Simulation summary

Formula & Symmetry & System & Method & Result \\
\hline
tetragonal MgZr & No. 123 & constrained to the PdMg lattice & PET-OMAD-S (machine-learned potential) & second-order elastic constant C$_{11}$ 218.4 GPa; second-order elastic constant C$_{12}$ 165.9 GPa; second-order elastic constant C$_{13}$ 203.7 GPa; second-order elastic constant C$_{33}$ 183.2 GPa; second-order elastic constant C$_{44}$ 126.0 GPa \\
monoclinic SiGe$_{7}$ & No. 8 & 1 GPa & PBEsol & D(E) averaged from about 0.2 eV below to about 0.2 eV above E$_{F}$ 0.020 states/eV per atom \\
trigonal CdSiBi$_{2}$ & No. 156 & - & PBE & mean Fermi speed 4.226 10⁵ m/s \\
trigonal MnCd$_{3}$As$_{2}$I$_{2}$ & No. 156 & uniaxially strained by +1% along [1$\bar{1}$00] & MACE-MPA-0 (machine-learned potential) & V/N 35.4 Å3/atom \\